Crystal; Symmetry; Case; Functional; Remark; Result
MnFePtNi; Pmmm; -; DFT (LDA); -; net magnetic moment 0.00 μB/atom
Ge3SSe2; P-3m1; -; DFT (LDA); -; "elastic constant C44 76.96 GPa; Poisson's ratio (Hill average) 0.195; longitudinal speed of sound in a polycrystal 5.079 km/s; transverse speed of sound in a polycrystal 3.126 km/s; elastic Debye temperature 377.2 K"
Cd8S7Se; P3m1; -; SevenNet-l3i5 (machine-learned potential); -; formation energy -0.64 eV/atom
Ag3AsO4; P-43n; -; DFT (PBEsol); -; lowest optical phonon at the zone centre (negative if imaginary) -35.64 cm⁻¹
Hf4Sr2PbBaO12; I4/mmm; -0.5% biaxial strain in the (001) plane; DFT (PBEsol); doubtful; hole mass (harmonic mean over directions) 1.269 m_e
Pb2ZrRuO6; I4mm; -; TPSS; -; net magnetic moment 0.20 μB/atom
β-NaFeO2-type ZnGeN2; -; +4.5% biaxial strain in the (001) plane; DFT (PBEsol); -; mean electron effective mass 0.15 m_e
cubic perovskite SnPbO3; -; at 5 GPa; DFT (PBEsol); -; "shear modulus (Hill average) 94.11 GPa; Young's modulus (Hill average) 241.8 GPa; elastic constant C11 336.6 GPa; elastic constant C12 112.2 GPa; elastic constant C44 83.67 GPa"
YFe2Si2; I4/mmm; on the lattice of Fe2ZrSi2; DFT (PBE); -; density of states within about 0.2 eV of the Fermi level 0.960 states/eV per atom
orthorhombic BaBr2; -; -; PBEsol+D3(BJ); -; theoretical smallest direct gap 4.299 eV
W3MoS8; Imm2; -; r2SCAN+rVV10; doubtful: it includes the strain energy of another functional's geometry; formation energy -0.99 eV/atom
Tl3SbO3; R3m; -; DFT (PBE); -; theoretical smallest direct gap 1.785 eV